Computed values

At the r²SCAN level, vacancy-mediated W diffusion in AuAl2 (purple gold) [Fm-3m] (on Al's site, paired with a vacancy of Al) (remark: not checked against measurements) shows a solute–vacancy binding energy (positive = attractive) of 0.88 eV.